First-principles data

When tetragonal AgCsO (space group I4/mmm, No. 139) ((001) biaxial strain, ε$_∥$ = +2%, ε$_⊥$ = 0) is calculated with HSE06 hybrid DFT, the calculated band gap is 2.63 eV.

When ScIn3N4 (space group Pm-3m) is calculated with DFT (PBEsol), the volume is 12.3 Å³ per atom.

We ran r2SCAN meta-GGA on trigonal InN$_3$ScY (space group P3m1, No. 156) and found that its lowest optical phonon at the zone centre (negative if imaginary) is 106.2 cm⁻¹.

When tetragonal BaHf$_2$O$_6$Sr (space group P4/mmm, No. 123) (+0.8% equibiaxial strain in (110)) is calculated with RPBE (remark: doubtful), the hole mass (harmonic mean over directions) is 1.367 m_e.